Compound  Symmetry  Method  Lowest Γ-point optical phonon frequency (r2SCAN, negative if imaginary) [cm⁻¹]  r2SCAN wavenumber of the highest optical mode at Γ excluding the non-analytical term [cm⁻¹]  Lowest cell-doubling phonon frequency (r2SCAN, negative if imaginary) [cm⁻¹]  Frequency of the leading phonon instability in r²SCAN (negative, 0 if no mode is unstable) [cm⁻¹]  Maximum phonon frequency (r2SCAN) [cm⁻¹]
SbS$_2$  C2/m  r2SCAN+rVV10, harmonic  45  479  -41  -41  479
Ti$_2$ZnN  P$\bar{3}$m1  r2SCAN, harmonic  29  597  -35  -35  610